Computed values

AuAg3 (0001) (#194), 7.2 Å thick layer by EAM (force field) -> surface energy 0.94 J/m2
GaBNSb (11-20) (#160), 7.0 Å thick layer by RPBE (remark: doubtful: it includes the strain energy of another functional's geometry) -> surface energy 0.23 J/m2
Li2RhPtGa4 (R-3m), (10-10) surface, 3.8 Å film by DFT-PBE -> surface energy 0.93 J/m2
Cu3Sn (100) (#59), 8.7 Å thick layer by DFT-PBEsol -> surface energy 1.36 J/m2
In2NSb (R3m), (11-20) surface, 3.9 Å film by DFT-PBEsol -> surface energy 0.24 J/m2
Mg3ZnO4 (11-20) (#166), 7.6 Å thick layer by PBE+D3(BJ) (remark: doubtful: it includes the strain energy of another functional's geometry) -> surface energy 2.66 J/m2
CoNiSi4 (11-20) (#166), 5.7 Å thick layer by rev-vdW-DF2 (remark: doubtful: it includes the strain energy of another functional's geometry) -> surface energy 1.78 J/m2
HfTiVN3 (010) (#44), 8.7 Å thick layer by optB88-vdW (remark: doubtful: it includes the strain energy of another functional's geometry) -> surface energy 1.65 J/m2
Cs6InAs3 (010) (#11), 6.5 Å thick layer by MACE-MPA-0+D3(BJ) (machine-learned potential) -> surface energy 0.25 J/m2
HfMoP2 (Imm2), (010) surface, 6.8 Å film by PET-MAD-S 1.6 (machine-learned potential) -> surface energy 2.30 J/m2
gamma-TaNO (100), 18.6 Å thick layer by PW91 (remark: doubtful: it includes the strain energy of another functional's geometry) -> surface energy 0.98 J/m2
NiSi2 (Fm-3m), (110) surface, 9.6 Å film by DFT (LDA) (remark: doubtful: it includes the strain energy of another functional's geometry) -> surface energy 1.57 J/m2
LaFeSi (100) (#129), 8.1 Å thick layer by DFT-PBEsol (remark: doubtful) -> surface energy 1.54 J/m2
ferroelectric orthorhombic HfO2 (100), 10.6 Å thick layer by DFT-PBE -> surface energy 1.15 J/m2
C54 TiSi2 (Fddd), (001) surface, 6.4 Å film by DFT-PBE (remark: doubtful: it includes the strain energy of another functional's geometry) -> surface energy 1.89 J/m2
K2Sb2HfS6 (10-10) (#147), 5.9 Å thick layer by DFT-PBE (remark: doubtful: it includes the strain energy of another functional's geometry) -> surface energy 0.41 J/m2
Ni2Cu3Al5 (010) (#8), 6.0 Å thick layer by DFT-PBEsol -> surface energy 1.73 J/m2
Hf2CN (11-20) (#166), 4.8 Å thick layer by PET-OMAD-S (machine-learned potential) -> surface energy 3.51 J/m2
Tl2SnCl6 (111) (#225), 17.8 Å thick layer by RPBE (remark: doubtful: it includes the strain energy of another functional's geometry) -> surface energy 0.00 J/m2
GdYN2 (110) (#123), 7.3 Å thick layer by DFT-PBEsol -> surface energy 1.08 J/m2
ScGaO3 (001) (#62), 5.0 Å thick layer by DFT-PBEsol -> surface energy 1.49 J/m2
α-Ga2O3 (0001), 4.5 Å thick layer by MACE-MPA-0 (machine-learned potential) -> surface energy 1.11 J/m2
KLaTi2O6 (I-42m), (100) surface, 10.9 Å film by MACE-MPA-0+D3(BJ) (machine-learned potential) -> surface energy 1.17 J/m2
InBAsBi (11-20) (#160), 4.1 Å thick layer by DFT-PBE -> surface energy 0.30 J/m2